Computed values

r2SCAN with HSE06 band edges gives Au3Al on amorphous Al2O3 (remark: a learned potential made the glass; doubtful) a ΦBp of 4.02 eV.
r2SCAN with HSE06 band edges gives Pd3Ti on amorphous ZrO2 (remark: a learned potential made the glass; doubtful) a ΦBp of 3.68 eV.